First-principles data

formula & space group & method & result \\
\hline
CuMgInTe3 & Cm & HSE06 & theoretical min. direct gap 1.42 eV; theoretical electronic band gap Eg with SOC included 1.23 eV; theoretical SOC-corrected minimum direct gap 1.23 eV \\
Ca3Hf3MoN8 & R-3m & r2SCAN + spin-orbit coupling & spin splitting ΔEVB 0.00 meV; α (VB spin splitting) 0.00 eV Å; energy separation of the spin-split conduction bands 0.00 meV; conduction-band spin-splitting constant α 0.00 eV Å \\
MnZr2N3 & Immm & r²SCAN & g(EF) 0.28 per eV per atom \\
Ag3(PO4)2 & P-1 & r²SCAN & maximum sphere-projected spin moment 0.35 Bohr magnetons \\